Q: What does DD-r²SCAN give for a defect pair of substitutional Mg on the Si site and substitutional Ti on the Si site in 4H-SiC (on the quasi-cubic site of Si and the quasi-cubic site of Si, net spin 2 μB at charge 0 and 1 μB at charge -1) (remark: the spin is unsure; such barriers missed their lab check, and real ones can be far lower)?
A: The Marcus barrier for valence-band hole capture by the -1 charge state is 0.15 eV.

Task: estimate the HISS result for a defect pair of substitutional F on the O site and an In vacancy in bixbyite In2O3 in Ia-3, No. 206 (on the In site with 6 O neighbours at a mean 2.19 Å, net spin 1 μB at charge -1 and 0 μB at charge -2) (remark: one charge is never the lowest (negative U); the host also self-traps holes; such barriers missed their lab check, and real ones can be far lower).
Answer: Marcus barrier for valence-band hole capture by the -2 charge state 0.14 eV

Task: estimate the DD-r²SCAN result for a defect pair of substitutional C on the O site and an O vacancy in beta-Ga2O3 in C2/m, No. 12 (on the O site with 3 Ga neighbours at a mean 1.91 Å and the O site with 4 Ga neighbours at a mean 2.01 Å, net spin 1 μB at charge +1 and 0 μB at charge 0, in a metastable form at charge 0) (remark: one charge is never the lowest (negative U); the host also self-traps holes; such barriers missed their lab check, and real ones can be far lower).
Answer: Marcus barrier for valence-band hole capture by the 0 charge state 2.26 eV

Q: What does DFT-HSE06 give for substitutional N on the O site in bixbyite Y2O3 (net spin 1 μB at charge +4 and 2 μB at charge +3, in a metastable form at charge +3) (remark: it has rearranged away from the named sites; one charge is never the lowest (negative U); a lower electronic state was found; such barriers missed their lab check, and real ones can be far lower)?
A: The electron capture barrier from Marcus theory (initial charge state +4) is 0.68 eV.